Simulation summary

Formula, Symmetry, System, Method, Remark, Result
EuPt2, Fd-3m, "Ir substituting for Pt, 1 in 16", HSEsol, doubtful, density of states within about 0.4 eV of the Fermi level 0.477 states/eV per atom
orthorhombic Pd3Pt3Y2, Pmmm, -, r2SCAN+SOC, -, density of states within about 0.4 eV of the Fermi level 0.632 states/eV per atom
cubic Cr2Ti, Fd-3m, "Ag_Ti, dopant: Ag, 25%", HSE06, -, density of states within about 0.4 eV of the Fermi level 0.631 states/eV per atom
tetragonal NiRuW2, P4/mmm, "Pd_Ni, 1-in-8 replacement", PBEsol, -, density of states within about 0.4 eV of the Fermi level 0.601 states/eV per atom
tetragonal Bi2GaBa7O2, I4/mmm, -, PBEsol, -, density of states within about 0.4 eV of the Fermi level 0.481 states/eV per atom
tetragonal Pt3NbCa2Ge4, P-4m2, -, r2SCAN, -, density of states within about 0.4 eV of the Fermi level 0.418 states/eV per atom
LaPtPdIn, P-6m2, "Ni substituting for Pt, 1 in 8", r2SCAN+rVV10, -, density of states within about 0.4 eV of the Fermi level 0.467 states/eV per atom
V3Al, Pm-3n, -, r2SCAN, -, density of states within about 0.4 eV of the Fermi level 1.426 states/eV per atom
Ti3Mo13, Amm2, "Hf substituting for Ti (next to 12 Mo and 2 Ti), 1 in 6", r2SCAN+rVV10, -, density of states within about 0.4 eV of the Fermi level 0.595 states/eV per atom
orthorhombic Ga6AuRu5, Immm, "neutral Au_Ru (site 2 of 3), 24-atom supercell", r2SCAN, -, density of states within about 0.4 eV of the Fermi level 0.240 states/eV per atom
triclinic Mo3TiSe3Te5, P1, -, r2SCAN, -, density of states within about 0.4 eV of the Fermi level 0.424 states/eV per atom
hexagonal AuSrSi, P63/mmc, -, HSE06, doubtful, density of states within about 0.4 eV of the Fermi level 0.487 states/eV per atom
rhombohedral ZnNiPdSr, R3m, "neutral Zn_Pd, 32-atom supercell", PBEsol, -, density of states within about 0.4 eV of the Fermi level 0.513 states/eV per atom
rock-salt ThGe, -, "Si_Ge, 1-in-16 replacement", PBEsol, -, density of states within about 0.4 eV of the Fermi level 0.399 states/eV per atom
monoclinic Ge3Sb2SeTe5, Cm, -, HSE06, doubtful, density of states within about 0.4 eV of the Fermi level 0.202 states/eV per atom
trigonal Si11C, P3m1, "Ge_C, 1-in-4 replacement", BEEF-vdW, -, density of states within about 0.4 eV of the Fermi level 0.077 states/eV per atom
cubic CuPt6Fe, Fm-3m, "neutral Fe_Cu, 32-atom supercell", LDA, not the ground state, density of states within about 0.4 eV of the Fermi level 1.002 states/eV per atom; spin polarisation near the Fermi level -22.64 %; largest spin moment on one atom 3.140 μB
triclinic Ta2Ti8C5, P-1, "neutral V_Ta, 30-atom supercell", HISS, -, density of states within about 0.4 eV of the Fermi level 0.422 states/eV per atom
IrFe8, I4/mmm, -, HSE06, -, density of states within about 0.4 eV of the Fermi level 0.503 states/eV per atom; spin polarisation near the Fermi level -60.20 %; largest spin moment on one atom 3.047 μB
tetragonal GaAu2Ti, P4/mmm, -, PBEsol, -, density of states within about 0.4 eV of the Fermi level 0.691 states/eV per atom; spin polarisation near the Fermi level 0.57 %; largest spin moment on one atom 0.586 μB
hexagonal SnCoMg2, P63/mmc, "Sb_Sn, 1-in-8 replacement", PBEsol, -, density of states within about 0.4 eV of the Fermi level 0.556 states/eV per atom
cubic V2FeO4, Fd-3m, "Ti_V, 1-in-8 replacement", r2SCAN, -, density of states within about 0.4 eV of the Fermi level 0.556 states/eV per atom; spin polarisation near the Fermi level -99.48 %; net spin moment of the cell 1 μB; largest spin moment on one atom 3.586 μB
trigonal MoTiW2Te8, P3m1, "As_Te (site 8 of 8), 1-in-24 replacement", r2SCAN, -, density of states within about 0.4 eV of the Fermi level 0.314 states/eV per atom
monoclinic Cu2Ni5La5, C2/m, -, WC, -, density of states within about 0.4 eV of the Fermi level 0.709 states/eV per atom
orthorhombic Zn3Pt4Mn, Pmmm, -, HSE06, -, density of states within about 0.4 eV of the Fermi level 0.183 states/eV per atom; spin polarisation near the Fermi level -7.00 %; shear modulus (Hill average) 72.50 GPa; Young's modulus (Hill average) 191.6 GPa; largest spin moment on one atom 4.393 μB; Poisson's ratio (Hill average) 0.322
rhombohedral Bi3In3Se8, R-3m, "Ge_Bi, 1-in-6 replacement", r2SCAN, -, density of states within about 0.4 eV of the Fermi level 0.204 states/eV per atom
Zr3Zn3N, Fd-3m, "P substituting for N, 1 in 4", r2SCAN, "doubtful: the average over energy may be far from the value at the Fermi level itself, and can even change the other way", density of states within about 0.4 eV of the Fermi level 0.587 states/eV per atom
orthorhombic RuLa3, Pnma, -, r2SCAN, -, density of states within about 0.4 eV of the Fermi level 1.054 states/eV per atom
hexagonal AlTa3C2, P63/mmc, -, PBEsol, -, density of states within about 0.4 eV of the Fermi level 0.197 states/eV per atom
Ti2Pt2Se7Te, Pm, "Ga substituting for Pt (next to 5 Se and 1 Te), 1 in 4", r2SCAN, -, density of states within about 0.4 eV of the Fermi level 0.413 states/eV per atom
rhombohedral Cu4Co3, R3, -, PBEsol, -, density of states within about 0.4 eV of the Fermi level 0.903 states/eV per atom; spin polarisation near the Fermi level -62.84 %; largest spin moment on one atom 1.516 μB
orthorhombic W2C, -, -, r2SCAN-L, -, density of states within about 0.4 eV of the Fermi level 0.491 states/eV per atom